First-principles data

Calculations on the etch step (*Ge)2(*GeH)SiH + H2O(g) → (*Ge)(*GeH)SiH(OH) + *GeH (H2O breaking the Si-Ge back bond) on H-covered Si0.5Ge0.5(100) surface (2×1, 1 H on each dimer atom) (site: Si, initial bonds: H 1.49 Å, Ge 2.38 Å, Ge 2.39 Å, Ge 2.45 Å, bond broken: 2.39 Å, cell area: 1.22 nm²) with r²SCAN+rVV10 (remark: not checked against measurements; one random arrangement of the alloy) yield an initial-state adsorption energy E_ad (negative for binding) of -0.25 eV, an E_rxn (product minus isolated reactants) of -0.06 eV and a ΔE_rxn (separated reactants → product, best site found) of -0.12 eV.